| formula | space group | theory | mean distance d<sub>avg</sub> of the 2 nearest atoms from the V site [angstrom] |
|---|---|---|---|
| vanadium oxydichloride | C2/m | r2SCAN+rVV10 | 1.790 |